one Cu adatom on Cu(111) with substitutional Ag at x = 0.25 in the first atomic layer
functional: PBEsol
remark: not checked against measurements; the added element's arrangement is assumed
surface migration energy by the hopping mechanism, easiest direction: 0.455 eV
E_a (exchange mechanism, adatom with surface atom): 1.084 eV

isolated Cu adatom on Ru(0001) with 25% Pb in the top layer
functional: RPBE
remark: not checked against measurements; the added element's arrangement is assumed
surface migration energy by the hopping mechanism, easiest direction: 0.527 eV
E_a (exchange mechanism, adatom with surface atom): 0.961 eV

isolated Cu adatom on W(110) with 25% Ni in the top layer
functional: RPBE
remark: not checked against measurements; the added element's arrangement is assumed
surface migration energy by the hopping mechanism, easiest direction: 0.378 eV

one Mo adatom on Mo(110) with substitutional Ag at x = 0.25 in the first atomic layer
functional: r2SCAN+rVV10
remark: not checked against measurements; the added element's arrangement is assumed
surface migration energy by the hopping mechanism, easiest direction: 1.565 eV
E_a (exchange mechanism, adatom with surface atom): 1.478 eV

single Cu adatom on a pseudomorphic Cu bilayer on the Co(0001) surface
functional: RPBE
remark: not checked against measurements; the added element's arrangement is assumed
surface migration energy by the hopping mechanism, easiest direction: 0.029 eV